First-principles data

Br5 Cl1 Ge1 Rb2 [I4mm]
functional: r2SCAN+rVV10 shifted to the HSE06 gap
ordinary refractive index at 589 nm: 2.04
RI at 589 nm (along c): 2.01

K3 La1 Se6 U2 [C2/m]
functional: r2SCAN+rVV10 shifted to the HSE06 gap
refractive index at 589 nm in a direction 43° from the a axis: 1.92
refractive index at 589 nm for light polarized at 43° to b: 2.19
refractive index at 589 nm nearly normal to the ab plane: 2.22

Ag1 Ca1 F6 Fe1 [P4$_2$nm]
functional: r2SCAN+U shifted to the HSE06 gap
ordinary refractive index at 589 nm: 1.58
RI at 589 nm (along c): 1.59

O3 Rb2 Zn2 [C2/m]
functional: r2SCAN shifted to the HSE06 gap
refractive index at 589 nm nearly normal to the ab plane: 1.83
refractive index at 589 nm in a direction 5° from the a axis: 1.89
b-axis refractive index at 589 nm: 1.90

Cl4 Cu2 K1 Li1 [I222]
functional: r2SCAN+rVV10 shifted to the HSE06 gap
RI at 589 nm (along a): 1.81
b-axis refractive index at 589 nm: 1.80
RI at 589 nm (along c): 1.80

Li1 Np1 Se3 Tl1 [Cmcm]
functional: r2SCAN+rVV10 shifted to the HSE06 gap
RI at 589 nm (along a): 3.19
b-axis refractive index at 589 nm: 2.86
RI at 589 nm (along c): 2.96

Br4 Cs10 O3 [I4/mmm]
functional: r2SCAN+rVV10 shifted to the HSE06 gap
ordinary refractive index at 589 nm: 1.73
RI at 589 nm (along c): 1.79

Br1 La1 Pd1 [P$\bar{3}$m1]
functional: r2SCAN+rVV10 shifted to the HSE06 gap
ordinary refractive index at 589 nm: 1.94
RI at 589 nm (along c): 2.30

CrRhSbO6 [P42nm]
functional: r2SCAN+U shifted to the HSE06 gap
ordinary refractive index at 589 nm: 2.04
RI at 589 nm (along c): 2.06

Br3 Cl1 Mn2 [C2/m]
functional: r2SCAN+U+rVV10 shifted to the HSE06 gap
n(589 nm) for E ⊥ bc: 1.92
RI at 589 nm (along c): 1.97
b-axis refractive index at 589 nm: 1.97

C$_{10}$H$_{16}$O$_2$ [Cc]
functional: r2SCAN+rVV10 shifted to the HSE06 gap
refractive index at 12° from [001] at a wavelength of 589 nm: 1.62
b-axis refractive index at 589 nm: 1.63
refractive index at 589 nm in a direction 47° from the a axis: 1.64

Cs3 Na1 O8 W2 [P$\bar{3}$m1]
functional: r2SCAN shifted to the HSE06 gap
ordinary refractive index at 589 nm: 1.76
RI at 589 nm (along c): 1.79

Ag1 Al2 Au1 Te4 [I$\bar{4}$2m]
functional: r2SCAN+rVV10 shifted to the HSE06 gap
ordinary refractive index at 589 nm: 3.29
RI at 589 nm (along c): 3.50

Ba2 Pa1 S6 Sc1 [P2$_1$/c]
functional: r2SCAN+rVV10 shifted to the HSE06 gap
refractive index at 15° from [001] at a wavelength of 589 nm: 2.66
b-axis refractive index at 589 nm: 2.66
refractive index at 589 nm in a direction 50° from the a axis: 2.67

Al1 In1 Te4 Zn1 [I$\bar{4}$]
functional: r2SCAN+rVV10 shifted to the HSE06 gap
ordinary refractive index at 589 nm: 3.34
RI at 589 nm (along c): 3.18

Cu1 I1 Te2 [P2$_1$/c]
functional: r2SCAN+rVV10 shifted to the HSE06 gap
refractive index at 47° from [001] at a wavelength of 589 nm: 4.06
b-axis refractive index at 589 nm: 3.95
refractive index at 589 nm in a direction 21° from the a axis: 4.31

Cd1 Se4 Tl2 [I$\bar{4}$]
functional: r2SCAN+rVV10 shifted to the HSE06 gap
ordinary refractive index at 589 nm: 3.54
RI at 589 nm (along c): 3.51

C12H32CuLi2O18 [P1]
functional: r2SCAN+rVV10 shifted to the HSE06 gap
refractive index at 34° from [001] at a wavelength of 589 nm: 1.53
refractive index at 589 nm in a direction 38° from the a axis: 1.55
index of refraction at 589 nm for light polarized almost perpendicular to the ac-plane: 1.58

Ca3 Mn3 N5 [P$\bar{1}$]
functional: r2SCAN shifted to the HSE06 gap
refractive index at 589 nm for light polarized at 59° to b: 1.89
refractive index at 589 nm in a direction 30° from the a axis: 3.05
refractive index at 28° from [001] at a wavelength of 589 nm: 3.56

Cl2 Cs2 F4 Ti1 [C2/m]
functional: r2SCAN+rVV10 shifted to the HSE06 gap
refractive index at 43° from [001] at a wavelength of 589 nm: 1.63
b-axis refractive index at 589 nm: 1.65
refractive index at 589 nm in a direction 41° from the a axis: 1.77

BaMg2MnTe4 [Cmcm]
functional: r2SCAN+rVV10 shifted to the HSE06 gap
RI at 589 nm (along a): 3.18
b-axis refractive index at 589 nm: 3.15
RI at 589 nm (along c): 3.23

barium tetrafluorostannate (BaSnF₄) [Amm2, orthorhombic]
functional: r2SCAN shifted to the HSE06 gap
RI at 589 nm (along a): 1.69
b-axis refractive index at 589 nm: 1.69
RI at 589 nm (along c): 1.66

Ca4 Ge1 S5 [I4]
functional: r2SCAN shifted to the HSE06 gap
ordinary refractive index at 589 nm: 2.54
RI at 589 nm (along c): 2.57

Cl7 Cs1 Sc2 [P2$_1$/m]
functional: r2SCAN+rVV10 shifted to the HSE06 gap
refractive index at 589 nm in a direction 31° from the a axis: 1.77
b-axis refractive index at 589 nm: 1.84
refractive index at 31° from [001] at a wavelength of 589 nm: 1.85